At the DFT-HSE06 level, interstitial F in amorphous InGaZnO4 (cooled at 270 K/ps) (at a site where it rests at charge -1 as a fluoride ion, with F bonded to Zn at 2.09 Å, In at 2.17 Å, In at 2.23 Å, Fermi level at the conduction band minimum, against ½F2) (remark: a learned potential made the glass; not checked against measurements; one site in one model; includes a lasting rearrangement of the glass) shows a charged-state formation energy (q = -1) of -3.62 eV.
At the RPBE//rev-vdW-DF2 level, O adatom on Ru(0001) precovered with 9.8 CO per nm² (slab area 1.02 × 10⁻¹⁴ cm² per cell) (remark: the same calculation in rev-vdW-DF2 missed its lab check on clean surfaces) shows a ΔE_form (ref. H2O(g) and H2(g)) of 0.42 eV and an adsorption energy relative to that on the clean surface (positive = destabilized) of 0.60 eV.
At the optB88-vdW//rev-vdW-DF2 level, N(CH3)2_ads on molybdenum (110) (remark: the same calculation in rev-vdW-DF2 missed its lab check) shows a formation energy relative to CH4(g), NH3(g) and H2(g) of 0.49 eV.
At the r²SCAN+rVV10//rev-vdW-DF2 level, Al adatom on Rh(111) precovered with 11.9 AlF per nm² (slab area 1.01 × 10⁻¹⁴ cm² per cell) (remark: the same calculation in rev-vdW-DF2 missed its lab check on clean surfaces; the layer rearranges into a higher form than its reference, and a lower one may exist; the search may have missed a lower arrangement of the layer; the slab's lower magnetic state isn't used) shows an E_f vs. bulk Al of 0.99 eV and an adsorption energy relative to that on the clean surface (positive = destabilized) of 2.06 eV.